Computed values

We ran r2SCAN on the 14 Ga atoms in amorphous oxide with a metal composition of In:Ga:Zn = 3:1:1 (quenched sample no. 7, free of defects) (remark: not checked against measurements; a learned potential made the glass) and found that its initial-state σ(ΔEB) of Ga 1s across atoms is 0.18 eV, its most negative Ga 1s core-level binding-energy shift from the average (initial-state approximation) is -0.35 eV and its maximum initial-state Ga 1s CLS (site BE minus the atoms' mean BE) is 0.21 eV.

When the 24 Ga atoms in a-InGaO (In:Ga = 2:1) (quenched sample no. 7, free of defects) is calculated with r2SCAN (remark: not checked against measurements; a learned potential made the glass), the initial-state σ(ΔEB) of Ga 1s across atoms is 0.27 eV, the most negative Ga 1s core-level binding-energy shift from the average (initial-state approximation) is -0.56 eV and the maximum initial-state Ga 1s CLS (site BE minus the atoms' mean BE) is 0.43 eV.

When the 60 Ga atoms in a-InGaO (In:Ga = 1:5) (quenched sample no. 8, free of defects) is calculated with r2SCAN (remark: not checked against measurements; a learned potential made the glass), the initial-state σ(ΔEB) of Ga 1s across atoms is 0.21 eV, the most negative Ga 1s core-level binding-energy shift from the average (initial-state approximation) is -0.46 eV and the maximum initial-state Ga 1s CLS (site BE minus the atoms' mean BE) is 0.71 eV.